Q: What does r2SCAN+rVV10 give for In2Te3 [No. 44]?
A: The total energy with respect to the F-43m structure is -47.22 meV per atom.